* (001)-oriented Y1 Zn3 surface [No. 62], 5.0 Å thick: BEEF-vdW mean density of states in a window of roughly ±0.2 eV centred on E_F 0.974 states/eV per atom
* La3Pt2CuIn3 [P-62m], (10-10) surface, 20.0 Å film: r2SCAN+SOC mean density of states in a window of roughly ±0.2 eV centred on E_F 0.637 states/eV per atom